Calculated properties

According to HSE06 at r²SCAN's lattice, Li on Al's site next to Si on Al's site in wurtzite AlN (P63mc) (charge 0, C1 symmetry) has a shortest Si–N bond length at the defect of 1.712 angstrom and a mean Li–N distance (defect Li to 3 N neighbours) of 1.970 angstrom.